* Zn<sub>2</sub>SnO<sub>4</sub> (P<sub>4122</sub>) with 3.12% of the O sites occupied by H (1.5×10²¹ cm⁻³), neutral dopants in a periodic cell, adjacent to 3 Zn and 1 Sn, pure-host r2SCAN lattice, point group 1 at the site, spin-orbit coupling excluded: TASK on r2SCAN geometries (remark: not checked against measurements) E<sub>F</sub> − E<sub>C</sub> (rigid-band approximation, undoped host at the same electron concentration) 1.286 eV, electronic density of states at E<sub>F</sub> from the undoped band structure, rigidly filled with the same number of conduction electrons 2.3e+21 per eV per cm³
* SiH<sub>2</sub>I<sub>2</sub>* → SiH<sub>2</sub>I* + I* on Cl-precovered, Si-terminated Mo<sub>3</sub>Si(110) (8.9 Cl/nm²), 1.35 nm² of surface per periodic cell: harmonic transition-state theory on optB88-vdW//rev-vdW-DF2 (remark: the same calculation in rev-vdW-DF2 missed its lab check on clean surfaces' barriers; it may split as it lands; the layer rearranges into a higher form than its reference, and a lower one may exist) log10(k<sub>f</sub>/s⁻¹) at 200 °C -22.3, log10(k<sub>f</sub>/s⁻¹) at 300 °C -16.3, log10(k<sub>f</sub>/s⁻¹) at 400 °C -12.1
* gaseous ZnEt(NEt2), name: (diethylamido)(ethyl)zinc: binary-encounter-Bethe (BEB) theory on G0W0 levels//ωB97X-D3(BJ) (remark: this method missed its lab check) peak electron-impact TICS 23.3 Å²
* wurtzite GaN, magnesium–beryllium defect pair (Mg<sub>Ga</sub>–Be<sub>i</sub>), charge +1, atom: Be with 3 N at 1.66 to 1.71 Å, 1 Mg at 2.26 Å and 4 Ga at 2.26 to 2.60 Å, part of the defect: r2SCAN ΔSCF (remark: such values missed their lab check, which had only other elements; functionals differ on Be's initial-state shifts) initial-state term of ΔE<sub>B</sub>(Be 1s) (reference: Be on the Ga site, defect charge -1) 2.13 eV, final-state component of the Be 1s CLS (vs. Be_Ga with q = -1) 0.00 eV
* Pb on Se's site in free-standing monolayer 2H-MoSe2: rev-vdW-DF2 (remark: such values missed their lab check) charge-state transition level (1-/2-) referenced to the VBM 1.94 eV, charge-state transition level (1-/2-) under the CBM -0.45 eV, absolute (-1/-2) transition level (vacuum level = 0) -3.59 eV
* alpha-quartz SiO2 (space group P3221), Hg on Si's site, charge +1, spin 3/2, about C1 symmetry, nucleus: O with 1 Si at 1.62 Å and 1 Hg at 1.93 Å, 2.97 Å from the atom with the most spin: PBEsol on HSE06 geometries (remark: a lower, rearranged state exists; the ground state is unsure) isotropic ¹⁷O HFCC -1.91 MHz, axial component of the ¹⁷O hyperfine tensor, (A∥ − A<sub>iso</sub>)/2 -8.65 MHz, ¹⁷O quadrupole coupling constant -5.75 MHz, atomic spin population (Voronoi partitioning) 0.206 electrons
* Cu<sub>2</sub>Al<sub>3</sub> (space group P-3m1, trigonal), isolated [10-10] nanowire with a diameter of 0.62 nm, made, 15 atoms/cell, cell formula Al<sub>9</sub>Cu<sub>6</sub>, 300 K, I ∥ wire axis, site-projected within atomic spheres: r2SCAN (remark: magnetic here, unlike the bulk, perhaps spuriously; another spin state competes) relative contribution of under-coordinated atoms to the ballistic conductance 97.0 %
* Si3H8 adsorbed on Ru/Si-terminated CsCl-type RuSi(110) precovered with 6.2 CO per nm², 0.97 nm² cell: optB88-vdW//rev-vdW-DF2 (remark: the same calculation in rev-vdW-DF2 missed its lab check on clean surfaces; it may split as it lands) chemisorption or physisorption energy (negative if bound) -1.09 eV